First-principles data

Q: What does r2SCAN meta-GGA give for the point defect Sn_Ir in IrBa2O4 (space group I4/mmm) (1-in-5 replacement)?
A: The DOS within ~0.4 eV of EF is 0.378 states/eV per atom.

Q: What does PBEsol+DMFT give for FeV5C2 (space group Pmn2_1)?
A: The largest long-lived d-shell local moment in the paramagnetic state is 0.459 Bohr magnetons, the max. d-shell μ_inst is 1.829 Bohr magnetons and the quasiparticle mass enhancement is 1.340.

Q: What does DFT (PBEsol) give for a neutral Mo interstitial in Ta2VMoC2 (space group P3m1) (24-atom cell)?
A: The DOS within ~0.4 eV of EF is 0.462 states/eV per atom.

Task: estimate the r2SCAN meta-GGA result for AlCuNiZr (11-20) (space group P-6m2) (8.3 Å thick).
Answer: electron work function 4.28 eV

Task: estimate the PET-MAD-S 1.6 (machine-learned potential) result for the point defect Si_Ge (site 1 of 2) in La8Ge5Bi (space group I-4) (1-in-10 replacement).
Answer: energy of substitution 0.50 eV

Task: estimate the PBEsol+U result for Pd substituting for Si in Mg2SiO4 (space group P-3m1) (1 in 6).
Answer: calculated largest spacing between adjacent energy levels near the Fermi level 1.379 eV and calculated gap between the highest occupied and lowest unoccupied levels 1.371 eV
Experiment gives undoped Mg2SiO4 (forsterite, Pnma) a band gap of 7.8 eV.

Q: What does mBEEF give for Y2Se3 (010) (space group C2/c) (18.0 Å thick) (remark: doubtful: it includes the strain energy of another functional's geometry)?
A: The E_surf is 0.41 J/m^2.

Q: What does SevenNet-0 (machine-learned potential) give for Ni5Si (space group P-62m)?
A: The wavenumber of the lowest-lying optical phonon at the Brillouin zone centre (negative if imaginary) is 124.8 cm-1.